Computed values

cubic IrAl (No. 221), Al-site Na (Na_{Al})
functional: RPBE on r2SCAN geometries
remark: not checked against measurements; may not be converged with the cell's size
solution energy of Na relative to bulk Na and bulk Al: 2.05 eV

wurtzite ZnO, Zn-site Ag neighboring O-site N (Ag_{Zn}–N_{O}), charge +2, spin 1, about Cs symmetry, nucleus: Ag with 1 N at 2.13 Å and 2 O at 2.25 Å, part of the defect, 2.13 Å from the atom with the most spin
functional: HSE06
remark: transition-metal guests' couplings missed their lab check; the orbital term is left out, and may be large
isotropic component of the silver-107 hyperfine tensor: -51.1 MHz
b(¹⁰⁷Ag) (A∥ = a + 2b): -6.00 MHz

Mo_6 on bare Si(100)-p(2×2) featuring buckled surface dimers, no passivation, lowest-energy geometry found, no chemical reaction with the support
functional: PBEsol
remark: the same calculation in r2SCAN+rVV10 missed its lab check; an atom lies within the surface; may include a change of the surface itself; rests on an intact structure that is metastable against reacting with the surface; a cluster reacted with the surface in this method; the heaped form may be barely stable, or a saddle; the flat form isn't level
per-atom energy with the bulk metal as zero: 1.15 eV
energy released per atom on forming the adsorbed cluster from free gas-phase atoms (positive if exothermic): 5.97 eV
energy to split into supported clusters of 3 and 3 atoms: 1.38 eV

tetragonal Ru2Al3 (No. 139), vacancy-mediated Rh diffusion, substitutional on the Ru site, paired with V_Ru
functional: r2SCAN
remark: this method missed its lab check; an upper bound
Ea for diffusion at constant cv: 3.17 eV

monoclinic HfO2 (No. 14), Hf-site Sn neighboring Hf-site Ta (Sn_{Hf}–Ta_{Hf}), total spin moment of 1 μB in the -2 charge state and 2 μB in the -3 charge state
functional: DD-r2SCAN
remark: the pair isn't bound at some charges; such values missed their lab check
Franck-Condon photoionization energy for electron release from charge -3: 1.48 eV

hydroxylated hexagonal La2O3(0001) at a coverage of 10.0 OH per nm², band of the bend of OH bonded to two La (the highest in wavenumber of 3 such; one mode per cell) at the reacting site before the step O-H* + MoO2Cl2 → O-MoO2Cl* + HCl, supercell cross-section 1.2 nm²
functional: PBEsol
remark: not checked against measurements; one of several forms of this termination
infrared intensity per cell for polarization perpendicular to the surface: 1.4 km/mol

Ir(CH2CHCH2)(CO)3* + O* → Ir(CO)3* + CH2CH(CH2)O* on Ir(111) (7.4 O/nm² precoverage), cell cross-section 1.61 nm^2
functional: harmonic transition-state theory on optB88-vdW//rev-vdW-DF2
remark: the same calculation in rev-vdW-DF2 missed its lab check on clean surfaces' barriers; a ligand is bound by another atom than usual; an adsorbed state may be short-lived; the barrier may be far too high, as the path may not begin at the reactant's lowest pose; a lower path, on which other bonds change too, may exist; the barrier may be too low, as DFT didn't follow the whole path; a lower path may have been missed; may be too fast, as any rise to the separated fragments isn't counted
log10 of the site-normalized forward rate constant in s⁻¹ at unit coverages, 200 °C: -15.4
log10 of the site-normalized forward rate constant in s⁻¹ at unit coverages, 300 °C: -10.2
log10 of the site-normalized forward rate constant in s⁻¹ at unit coverages, 400 °C: -6.5

β-Si3N4(0001) with 6.0 NH2/nm² and 6.0 NH/nm², band of the antisymmetric N-H stretch of weakly hydrogen-bonded NH2 bonded to Hf and Si (the lower in wavenumber of 2 such; one mode per cell) at the reacting site after the step N-H* + N-Hf(NH2)3* → (N)2Hf(NH2)2* + NH3 (earlier: HfCl4 binds at N-H and loses Cl as HCl, then NH3 replaces the grafted group's Cl with NH2, releasing HCl (three times)), supercell cross-section 1.5 nm²
functional: PBEsol
remark: such values missed their lab check in r2SCAN+rVV10; the product may have lower forms
harmonic vibrational frequency: 3407 cm^-1

Ru(0001), with a full layer of H in fcc hollows, recoil ejection of RuH from the surface, outward-normal kick to the whole RuH group incl. shared ligands, 9 Ru-Ru, 2 Ru-H and 2 H-Ru bonds to the surface, Ru 1.04 Å below the highest atom, 1.01 nm² cell, 0 K
functional: r2SCAN molecular dynamics
remark: not checked against measurements
outward kinetic energy of escaped ruthenium (estimated, 8.631 eV recoil): 0.21 eV
outward kinetic energy of escaped ruthenium (estimated, 12.38 eV recoil): 3.96 eV

Aurivillius-phase SrBi2Ta2O9 (No. 36), Ta-site Fe (Fe_{Ta})
functional: r2SCAN
remark: this charge state isn't settled
Bader charge of the Fe atom in charge state +3: 1.92 e
Bader charge of the Fe atom in charge state +2: 1.87 e

[CH3][N]1[Si]2[N]([CH3])[C]12[CH3]* → cyclo[C(CH3)(NCH3)N(CH3)Si]* step at the Ni(111) surface
functional: optB88-vdW//rev-vdW-DF2
remark: the same calculation in rev-vdW-DF2 missed its lab check; further bonds break past the saddle; the top lies below the separated reactants or products
ETS − EIS, with the adsorbed reactant as initial state: 0.57 eV

interstitial F in amorphous In-Ga oxide (In:Ga = 1:2)
functional: HSE06 (relaxed in HSE06)
remark: a learned potential made the glass; not checked against measurements; a lower hop is often missed; one hop doesn't show how mobile it is
site-to-site standard deviation of the lowest single-hop migration barrier of F in charge state -1: 0.40 eV

a single Mg adatom on Al(110)
functional: RPBE
remark: the same calculation in r2SCAN+rVV10 missed its lab check on barriers
Ea for hopping along the fast-diffusion direction: 0.300 eV
adatom migration barrier for hopping in the second most favorable direction: 0.613 eV
exchange diffusion barrier with a surface atom: 0.260 eV

amorphous Ga-Zn oxide (Ga:Zn = 1:2), O atom (bonded to 1 Ga and 3 Zn; 2.88 Å from the defect) at an O vacancy holding one H (charge -1; as H on metal; the missing O was bonded to 1 Ga and 2 Zn; nearest metals Zn at 1.5 Å, Ga at 1.6 Å, Zn at 1.9 Å, Ga at 3.2 Å and Zn at 3.2 Å)
functional: HSE06 on r2SCAN geometries
remark: such values missed their lab check; a learned potential made the glass; metals trap two of the electrons, and in HSE06 such forms are almost never as stable as charge +1; the sign means little, as η is near 1
oxygen-17 quadrupolar coupling C_Q: -2.21 MHz

corundum (Al2O3), O-site C neighboring Al-site Si (C_{O}–Si_{Al}), charge 0, spin 1/2, about C1 symmetry, nucleus: Al with 5 O at 1.86 to 2.04 Å and 1 C at 2.00 Å, 2.0 Å from the atom with the most spin
functional: PBEsol on HSE06 geometries
²⁷Al quadrupolar coupling constant: -10.8 MHz
integrated spin magnetization in the atom's Voronoi volume: 0.023 electrons

cubic diamond (C), Be substitutional neighboring a Mg substitutional (Be_{C}–Mg_{C}), charge state 0, S = 1, approximately C_3v symmetry
functional: PBEsol on HSE06 geometries
remark: such values missed their lab check; not corrected for spin contamination
spin-spin contribution to the zero-field splitting D: 2075 MHz
magnitude of the spin-spin contribution to the fine-structure parameter E: 0.00 MHz

(0001)-oriented wurtzite Al0.86B0.14N between short-circuited silicon-terminated NiSi2(111) electrodes, t = 8 cation planes, chain-ordered alloy with zigzag chains of the less abundant cation, fluorite NiSi2 lattice-matched to the film by strain, abrupt single-domain model
functional: r2SCAN+rVV10
remark: this method missed its lab check; the electrode is strained by up to 5.8%; an electrode reconstructed; includes any change in the interface's bonding
ΔΦB for electrons (P away from electrode − P toward electrode): -0.71 eV
effective interfacial screening length: -0.022 Å

GaAl3P4 (P-43m), Ge on Al's site, an ordered alloy
functional: DD-RSH-CAM
remark: this method missed its lab check
maximum stable charge state: 1 e
minimum stable charge q_min: 0.00 e

wet-etch step in which aqueous H3O⁺ breaks the Si-Br bond of Si(SiH3)3-Br (a model cluster for silicon previously etched with a halogen) by acid hydrolysis, 2 added explicit waters, c(etchant) = 1 mol/L, along the associative path
functional: ωB97M-V/SMD//B3LYP-D4
remark: this method missed its lab check; rough, as its top isn't a saddle; probably too high, as the hydronium must stay beside the bond
gas-phase electronic contribution to the activation free energy at 25 °C: 31.6 kJ/mol
implicit solvation contribution to the free energy barrier at 25 °C: -17.5 kJ/mol
zero-point correction to the Gibbs free energy barrier at 25 °C: 11.0 kJ/mol
thermal enthalpy term in the activation free energy at 25 °C: 0.3 kJ/mol
entropic contribution (−TΔS‡) to the Gibbs free energy of activation at 25 °C: 50.5 kJ/mol

surface reaction SiH3Cl* → SiH3* + Cl* on the silicon-terminated (111) face of C54-phase TiSi2 at an initial N(CH3)2 coverage of 3.7 per nm², cell cross-section 1.36 nm^2
functional: harmonic transition-state theory on optB88-vdW//rev-vdW-DF2
remark: the same calculation in rev-vdW-DF2 missed its lab check on clean surfaces' barriers; the layer rearranges into a higher form than its reference, and a lower one may exist
lg(k_rev/s⁻¹) at 300 °C, site-normalised, unit coverages: 3.8
common logarithm of the reaction probability per surface collision from the gas phase at 300 °C, layer blocking not included: -8.1

short-circuited MIM structure (insulator: wurtzite AlN(0001), electrodes: IrAl(110)), 8 cation planes thick, CsCl-type IrAl strained to fit the film, abrupt single-domain model, polarized from bottom to top, with one N vacancy in the outermost layer at the top interface, one per 83 Å², neutral cell, planes counted from the interface that the polarization points away from
functional: r2SCAN+rVV10
remark: not checked against measurements; the electrode is strained by up to 5.8%
average cation Bader charge in cation layer 1: 2.39 e
average cation Bader charge in cation layer 2: 2.40 e
average cation Bader charge in cation layer 3: 2.40 e
average cation Bader charge in cation layer 4: 2.40 e
average cation Bader charge in cation layer 5: 2.40 e
average cation Bader charge in cation layer 6: 2.40 e

α-quartz SiO2(0001) with 9.7 F per nm², etch step (*O)SiF3 + Cl(g) → *O• + SiClF3(g) (Cl• breaking the last Si-O back bond, from the Si side; once the site has reacted with 1 HF), 1.44 nm² cell
functional: HSE06-D3(BJ)//r2SCAN+rVV10
remark: this method missed its lab check on barriers; semilocal DFT tends to lower or remove radicals' barriers; without the halogen atom's spin-orbit coupling
energy of the TS referenced to the separated reactants: 1.47 eV

freestanding (100)-oriented HfO2 thin film 6 cation layers thick, cut from the ferroelectric orthorhombic Pca2_1 phase, spontaneous polarization along c, 1×2 cell, bare surfaces, co-doped with 1 Ta (on Hf) and 1 N (on O) per 51 Å², dopants in the subsurface (second) cation plane
functional: r2SCAN on r2SCAN+rVV10 geometries
remark: not checked against measurements; the doped film is only metastable
Ta solution energy with monoclinic TaON as source and monoclinic HfO2 as sink: 0.328 eV per Ta
doping-induced shift of the dopant-side vacuum level relative to the far-side vacuum level: -0.12 eV

an O vacancy near the interface of SiO2 on Si(110), 4.3 Å into the amorphous SiO2 from interface 1, at a site bonded to 2 Si
functional: TASK
remark: one site in one model; the same calculation in HSE06 missed its lab check
spacing of the (q/q−1) and (q+1/q) charge transition levels, U_eff = ε(q/q−1) − ε(q+1/q), at q = +1: -2.44 eV

h-BN-like bulk Al0.67Sc0.33N (layers kept flat) with 4.17% cation-site Hf and 4.17% anion-site C substitution, zero stress, one Al30Sc16Hf2C2N46 special quasirandom structure (SQS)
functional: HSE06 on r2SCAN+rVV10 geometries
remark: not checked against measurements
ΔE relative to wurtzite: 73.3 meV per formula unit

diamond-cubic Ge (No. 227), Ga substitutional neighboring a N substitutional (Ga_{Ge}–N_{Ge}), at the measured lattice, charge -1, spin 1/2, about C3v symmetry, nucleus: Ge with 4 Ge at 2.45 to 2.46 Å, 8.27 Å from the atom with the most spin, mean of 6 alike
functional: r2SCAN on HSE06 geometries
remark: the cell is far too small for this state; sensitive to the k-mesh
integrated spin magnetization in the atom's Voronoi volume: 0.009 electrons

gas-phase adduct of WO(CH3O)2F2 with CH3OH preceding protonolysis to WO(CH3O)3F and HF, S = 0
functional: ωB97X-D3(BJ)
W–F distance (bond broken in the reaction): 1.92 Å
W–F Mayer BO (bond cleaved in the reaction): 0.86
H–O distance (bond broken in the reaction): 0.97 Å
H–O Mayer BO (bond cleaved in the reaction): 0.94
tungsten–oxygen distance for the bond that the reaction forms: 2.42 Å
Mayer bond index of the W-O bond that the reaction creates: 0.23

adsorbate-free In2O3(111) in the bixbyite structure, Cl atom (in Cl3Ti; bonded to Ti; one of 2 alike) of reacted TiCl4 (split into Cl3Ti (on In and O) and Cl (on In)), θ = 0.56 nm⁻²
functional: HSE06 ΔSCF on r2SCAN+rVV10 geometries
remark: not checked against measurements; other products may be lower
EB(Cl 2p3/2) − EB(Cl 2p3/2, Cl bonded to Ti in TiCl4 gas): -2.54 eV

4H-SiC(0001) with every top Si atom capped by one OH, reaction O-H* + SiH3(NiPr2) → O-SiH3* + HNiPr2 (first ligand exchange), periodic surface cell, 0.98 nm²
functional: transition-state theory on ωB97M-V//r2SCAN+rVV10 with a CCSD(T) cluster correction
remark: r2SCAN+rVV10 missed its lab check on barriers; a higher saddle may lie on the way; a lower path may exist; on the hexagonally stacked one of this polytype's two terraces
log10 of the rate coefficient in s⁻¹ for crossing the barrier out of the adsorbed state at 100 °C: 4.2
log10 of the rate coefficient in s⁻¹ for crossing the barrier out of the adsorbed state at 200 °C: 5.9
log10 of the rate coefficient in s⁻¹ for crossing the barrier out of the adsorbed state at 300 °C: 7.0
log10 of the rate coefficient in s⁻¹ for crossing the barrier out of the adsorbed state at 400 °C: 7.8

Mo(PF3)6 adsorbed on Si-terminated tetragonal MoSi2(112) precovered with 1.8 PF3 per nm², 1.65 nm² cell
functional: r2SCAN+rVV10//rev-vdW-DF2
remark: the same calculation in rev-vdW-DF2 missed its lab check on clean surfaces; the layer rearranges into a lower form than its reference
Ead (negative = bound): -0.82 eV
E_ads − E_ads(clean surface), positive if weaker: -0.18 eV

clean GaN(10-10) with one Si atom substituted at the nearest same-type surface site not bonded to the reaction site, reaction NH3(g) → NH2* + H* (dissociative adsorption; NH2 goes to the Ga atom and H to the N atom) at two bonded surface atoms (bare Ga and bare N), periodic surface cell, 1.32 nm²
functional: rev-vdW-DF2//r2SCAN+rVV10
remark: not checked against measurements
product energy referenced to the separated reactants: -1.91 eV

reactant complex of the gas-phase protolysis Nb((CH3)3CN)(N(CH3)2)3 + (CH3)2NNH2 → Nb(CH3N(CH3)NH)((CH3)3CN)(N(CH3)2)2 + HN(CH3)2, S = 0
functional: ωB97X-D3(BJ)
hydrogen–nitrogen distance for the bond that the reaction forms: 2.30 Å
Mayer bond index of the H-N bond that the reaction creates: 0.00